| Formula | Symmetry | Method | Mean distance from the Ag site to its 12 nearest neighbours [Å] |
|---|---|---|---|
| Ag5Si (silver silicide) | #12 | r2SCAN meta-GGA | 2.924 |
| Nb4Ru5Ag | C2/m | r2SCAN meta-GGA | 2.864 |